First-principles data

| Compound | Case | Theory | Remark | Result |
|---|---|---|---|---|
| Rh(110) with subsurface interstitial C | 1.6 C atoms/nm², lowest-energy site 2.15–4.3 Å below the surface | rev-vdW-DF2 | - | maximum host-atom displacement 0.15 Å; host strain energy E<sub>strain</sub> 0.65 eV |
| TS for O penetration into the Ni/Si-terminated NiSi(111) surface | axes b < a < c, the most weakly bound atom of an adsorbed layer of 5.2 O atoms/nm² (4 per cell), with the others left on the surface, between its most stable site on the surface and that up to 2.15 Å deep | rev-vdW-DF2 | the layer reconstructs the surface, and other reconstructions may be lower; the saddle leads to a state with a displaced host atom | Δr<sub>max</sub> of the host atoms (due to all O in the cell) 2.46 Å; energy needed to deform the host lattice to accommodate all O atoms in the cell 3.32 eV |